Calculated properties

a mean-field microkinetic model on r²SCAN+rVV10//rev-vdW-DF2 (worse than guessing on published processes) gives thermal ALD of TiSi2 on Si-terminated C49-TiSi2(021) (axes a < c < b) from Ti(CH3)Cl3, then SiH3CH3 (doses: 10 Pa for 2 s then 100 Pa for 10 s, with 5 s purges) (remark: this model missed its lab check; the model has no sink for the precursor's carbon, so any that stays limits growth; saturation is unsure, as dense layers rebuild the surface; no growth of TiSi2, with solid C favoured; that may be false, as this functional puts deposition too far uphill) a net Si deposition per ALD cycle at 400 °C of 0.00 atoms/nm² and a net Ti deposition per ALD cycle at 400 °C of 0.00 atoms/nm².